Simulation summary

1. Ir<sub>3</sub>Ni<sub>2</sub>Th in #191, (21-31) surface, without spin polarization: r²SCAN WF 4.40 eV
2. Bi<sub>2</sub>Ba<sub>3</sub>O<sub>6</sub> in #139: r²SCAN shear modulus G 32 GPa, E 85 GPa
3. RuCoFe<sub>2</sub> in #225: r²SCAN net magnetization 2.25 μB per atom
4. LuCa<sub>2</sub>SbO<sub>6</sub> in #14: r²SCAN formation enthalpy -2.95 eV per atom